Calculated properties

| compound | space group | theory | shear modulus [GPa] | Young's modulus [GPa] | Poisson ratio | density [g/cm³] | hydrostatic bulk modulus [GPa] | universal anisotropy index |
|---|---|---|---|---|---|---|---|---|
| Li2BeSiTe4 | I-4 | r2SCAN+rVV10 | 15.9 | 41.4 | 0.30 | 4.30 | 34.6 | 1.3 |
| Zr₆Al₇ | R-3m, #166 | r²SCAN | 90.0 | 214 | 0.19 | 5.01 | 116 | 0.04 |
| Ta10W | C2/m | r²SCAN | 69.3 | 187 | 0.35 | 16.9 | 211 | 0.06 |
| BaMgZnV₂O₈ | Iba2, #45 | r²SCAN | 48.4 | 124 | 0.28 | 4.65 | 95.4 | 0.24 |
| inverse Heusler Fe₂RuSi | - | r²SCAN | 95.3 | 251 | 0.32 | 8.36 | 230 | 0.66 |
| MgZnTeSe | R3m | r2SCAN+rVV10 | 19.9 | 52.7 | 0.33 | 4.51 | 50.6 | 0.99 |
| MgAlF5 | Immm | r²SCAN | 51.5 | 134 | 0.30 | 3.07 | 107 | 3.3 |
| Y₃Zn₂Al₇ | R-3m, #166 | r²SCAN | 64.0 | 154 | 0.20 | 4.30 | 86.8 | 0.03 |
| LaInBi₂ | P4/mmm, #123 | r2SCAN+rVV10 | 17.2 | 46.7 | 0.36 | 9.43 | 55.3 | 1.1 |
| TaNbFe₄ | F-43m, #216 | r²SCAN | 96.0 | 246 | 0.28 | 10.2 | 189 | 0.15 |
| Rb7EuFe6O2(PO4)8 | P-1 | r2SCAN+U | 24.2 | 62.6 | 0.29 | 3.76 | 50.0 | 1.2 |
| Y₂NiGe | P2₁/m, #11 | r²SCAN | 44.5 | 113 | 0.27 | 5.90 | 83.0 | 0.44 |
| pyrochlore manganese pyroantimonate | - | r2SCAN+U | 97.4 | 246 | 0.26 | 5.89 | 174 | 0.01 |
| ScNiAs₂ | P4/nmm, #129 | r²SCAN | 50.2 | 130 | 0.29 | 6.42 | 105 | 0.10 |
| manganese borohydride | I4₁/acd, #142 | r²SCAN | 14.8 | 38.1 | 0.29 | 1.59 | 29.4 | 0.98 |
| Sc₆Te₂S | C2/m, #12 | r²SCAN | 45.2 | 114 | 0.26 | 4.66 | 76.8 | 0.51 |